Calculated properties

- SbAsO4 (space group I4_1/amd): r2SCAN magnetization M 0.00 μ_B/atom
- AgRhS2 (space group P-3m1): r2SCAN magnetization M 0.00 μ_B/atom